monoclinic HfO2 (space group P21/c), Sn on Hf's site next to a vacancy of O, on the O site with 3 Hf neighbours at a mean 2.08 Å, net spin 0 μB at charge +2 and 1 μB at charge +1, in a metastable form at charge +1 | DD-r2SCAN (remark: one charge is never the lowest (negative U); the host also self-traps holes; such barriers missed their lab check, and real ones can be far lower) | classical hole capture barrier at charge +1 from the configuration coordinate diagram 1.04 eV | Marcus hole-capture barrier, q = +1 0.75 eV